DFT results

compound  system  method  remark  isotropic ²⁷Al hyperfine coupling a [MHz]  axial ²⁷Al hyperfine coupling b (A∥ = a + 2b) [MHz]
corundum (Al₂O₃)  calcium substituting for aluminum, charge 0, spin 1/2, about C1 symmetry, nucleus: Al with 6 O at 1.84 to 2.00 Å, 1.87 Å from the atom with the most spin  r²SCAN on HSE06 geometries  the isotropic part lacks core polarization  -11.9  0.82
AlN  carbon–hafnium complex (C_{N}–Hf_{Al}), charge -1, spin 1/2, about Cs symmetry, nucleus: Al with 4 N at 1.85 to 1.90 Å, 5.32 Å from the atom with the most spin, mean of 2 alike  r²SCAN on HSE06 geometries  the isotropic part lacks core polarization  26.0  1.07